Calculated properties

We ran HSE06 on an undercoordinated C site (three Si neighbors, one dangling bond) to which H has been added near the boundary between Al2O3 and 4H-SiC(0001) (1.1 Å inside 4H-SiC from interface 2, Al2O3/4H-SiC on the (000-1) C face) (remark: one site in one model; a lower structure may be missing; this method missed its lab check) and found that its binding energy (positive if bound) relative to interstitial H 4.8 Å into the 4H-SiC (Fermi level at the VBM of 4H-SiC) is 2.53 eV, its binding energy (positive if bound) relative to interstitial H 4.8 Å into the 4H-SiC (Fermi level at mid-gap of 4H-SiC) is 3.79 eV and its binding energy (positive if bound) relative to interstitial H 4.8 Å into the 4H-SiC (Fermi level at the CBM of 4H-SiC) is 1.08 eV.